Formula, Space group, System, Method, Density of states N(E) averaged over approximately EF ± 0.2 eV [states/eV per atom]
Hf3Zr2In3, Immm, in the Hf3Ti2In3 lattice, SOGGA, 0.781